Calculated properties

We ran RPBE//rev-vdW-DF2 on dissociation of adsorbed BH2OC(CH3)(CHC(CH3)(O)) into adsorbed BHOC(CH3)(CHC(CH3)(O)) and an adsorbed H atom on the (10-11) surface of Ru (remark: further bonds break past the saddle; the top lies below the separated reactants or products) and found that its activation barrier relative to the adsorbed reactant is -0.02 eV and its transition-state energy relative to the gas-phase reactant is -0.87 eV.

We ran optB88-vdW//rev-vdW-DF2 on the reaction cyclo[C(CHCH)CHCHCHCHCH]* → cyclo[C(CCH)CHCHCHCHCH]* + H* on Mo(110) (remark: the same calculation in rev-vdW-DF2 missed its lab check) and found that its activation barrier relative to the adsorbed reactant is 0.56 eV.